Computed values

rev-vdW-DF2 run on Cu(dmap)2 adsorbed on Al-terminated θ-CuAl2(001) precovered with 5.5 C2H5 per nm², 1.83 nm² cell, dmap: 1-dimethylamino-2-propoxide (remark: the surface itself rearranges; the layer rearranges into a higher form than its reference, and a lower one may exist; an adsorbed state may be short-lived; it may split as it lands) finished: d_min(Cu–Al), adsorbate Cu to surface Al = 2.45 angstrom, d_min(O–Al), adsorbate O to surface Al = 1.84 angstrom, longest intra-adsorbate C-C bond length = 1.55 angstrom, intra-adsorbate Cu–O bond length = 2.18 angstrom, intra-adsorbate C–O bond length = 1.46 angstrom, largest C-N bond length inside the adsorbate = 1.48 angstrom